1. cinnabar-type cadmium telluride, P_Cd defect, 1 out of 12: LDA (remark: doubtful) net spin magnetic moment per cell 0.323 μB, largest atomic spin magnetic moment 0.058 μB
2. ZrRuIn(110) (space group Cmcm, No. 63), 8.1 Å slab: HSE (remark: doubtful: it includes the strain energy of another functional's geometry) surface formation energy 1.77 J/m²
3. Rb2AsP2 (space group Fmmm), neutral Rb vacancy (8-fold site), 50-atom cell, from the pure elements: MS-PBEl (remark: doubtful: it includes the strain energy of another functional's geometry) formation enthalpy 1.58 eV
4. Ag2AlBO4(100) (space group I-4, No. 82), 4.8 Å slab: LDA ionisation energy 5.56 eV